{"compound": "MgIn2SeS3", "space_group": "P1, no. 1", "method": "HLE17", "mean electron effective mass [m_e]": 0.34}
{"compound": "Na6Al2AsP3", "space_group": "Cm, no. 8", "method": "r2SCAN", "remark": "doubtful", "mean electron effective mass [m_e]": 0.49}
{"compound": "Rb4CsH5", "space_group": "R-3m, no. 166", "method": "r2SCAN", "remark": "doubtful", "mean electron effective mass [m_e]": 0.55}
{"compound": "RbLiZnTe2", "space_group": "P3m1", "method": "optB86b-vdW", "mean electron effective mass [m_e]": 0.13}
{"compound": "Lu2SSe2", "space_group": "Immm, no. 71", "method": "LDA", "mean electron effective mass [m_e]": 0.30}
{"compound": "NaAlTe2", "space_group": "C2, no. 5", "method": "rSCAN", "mean electron effective mass [m_e]": 0.83}
{"compound": "InAsO4", "space_group": "C2221", "method": "r²SCAN+D3(BJ)-ATM", "mean electron effective mass [m_e]": 0.37}
{"compound": "Sr2ZnO3", "space_group": "Immm, no. 71", "method": "PBEsol", "mean electron effective mass [m_e]": 0.33}
{"compound": "Sr2K3TlO4", "space_group": "Cm", "method": "HSE06+D3(BJ)", "remark": "doubtful", "mean electron effective mass [m_e]": 1.12}
{"compound": "AgSr2LaSe4", "space_group": "P2/m, no. 10", "method": "HISS", "mean electron effective mass [m_e]": 0.45}
{"compound": "BeMg3Te3S", "space_group": "Cm, no. 8", "method": "r2SCAN", "mean electron effective mass [m_e]": 0.31}
{"compound": "RbZnGaBr6", "space_group": "P312, no. 149", "method": "HSE06", "mean electron effective mass [m_e]": 0.59}